Calculated properties

diamond cubic elemental silicon, Ga–vacancy complex (Ga_Si–v_Si), in its lowest form at each charge / HSE06 hybrid DFT (remark: the spin is unsure; it may have changed its form) / transition level above the valence band top at -2% biaxial strain in the (001) plane in the most favourable orientation (0/-1) 0.682 eV